Simulation summary

Within DFT-LDA, Sr2IrRuFe2Ge4 (C222) (remark: doubtful: it includes the strain energy of another functional's geometry) is found to have a mixing enthalpy with respect to I-4m2 SrRuFeGe2 and I-4m2 SrIrFeGe2 of 1.210 meV atom⁻¹.